DFT results

KTeOF3 (space group Pm) / HSEsol / computed band gap: 5.19 eV
BeGeAs2 (space group I-42d) / HSE06 hybrid DFT / computed band gap: 1.30 eV
orthorhombic SO2 (sulphur dioxide) (space group Aea2) / HSE06 hybrid DFT / computed band gap: 4.31 eV
orthorhombic ZnInAlO4 (space group Cmcm) / HSE06 hybrid DFT / computed band gap: 3.35 eV
rhombohedral Cs2TcO3F3 (space group R3m) / r2SCAN meta-GGA / computed band gap: 3.49 eV
NbCu4Si2 (space group P42/mnm) / r2SCAN meta-GGA / computed band gap: 0.00 eV
Rb2PdTeO5 (space group Cmcm) / r2SCAN meta-GGA / computed band gap: 1.76 eV
rhombohedral MgS (magnesium sulphide) (space group R3m) / HSE06+D3 / computed band gap: 3.72 eV
orthorhombic Sc17GaTe9S18 (space group Imm2) / HSEsol / computed band gap: 1.22 eV
rhombohedral K7AgBiTa7O24 (space group R3m) / r2SCANh / computed band gap: 2.35 eV
monoclinic Ge3Te2O12 (space group P21/c) / HSEsol / computed band gap: 4.22 eV
orthorhombic In3PS3 (space group Pmn21) / HSE06 hybrid DFT / computed band gap: 1.78 eV
monoclinic NaSn2O3(OH)3 (space group Cm) / HSE06 hybrid DFT / computed band gap: 4.51 eV
SrPbS4 (space group P4/nbm) / HSE06 hybrid DFT / computed band gap: 1.88 eV
NaYTe2 (space group R-3m) / HSE06 hybrid DFT / computed band gap: 1.84 eV
monoclinic CsLi3Si4O10 (space group C2/m) / HSE06 hybrid DFT / computed band gap: 6.23 eV